Calculated properties

| Compound | Symmetry | Case | Functional | Remark | Result |
|---|---|---|---|---|---|
| trigonal Nb4CN3 | P3m1 | -2.25% biaxial strain in the (0001) plane | WC | - | atomic volume 13 Å³/atom |
| BaMoO3 | Pm-3m | on the lattice of BaPbO3 | DFT (PBEsol) | - | B_0 68 GPa |
| A15 Ta3Ge | - | - | DFT (PBE) | - | atomic volume 17 Å³/atom |
| orthorhombic Zr3HfO8 | Pmm2 | -0.8% uniaxial strain along [010] | RPBE | doubtful | direction-averaged hole mass m_h (harmonic mean) 1.232 m_0 |
| orthorhombic BiAlMn2 | Pmn21 | - | LAK | - | DOS within ~0.2 eV of E_F 0.527 states/eV per atom; spin polarisation near the Fermi level -45.00 %; max. atomic spin moment m_s 3.734 Bohr magnetons |
| tetragonal GeHf5N8 | I-4 | - | HSE06@PBE | - | computed E_g 3.0 eV |
| orthorhombic NbHfSi4 | Amm2 | - | PET-OMat-S (machine-learned potential) | - | minimum optical phonon frequency ω_min at the Γ point (imaginary modes negative) 112.2 cm-1 |
| Pb2Hg3S5 | I-4m2 | -3% biaxial strain in the (001) plane | PET-OMat-S (machine-learned potential) | - | strain energy 5.013 meV atom⁻¹; half-trace of the in-plane stress tensor (compression negative) -0.897 GPa |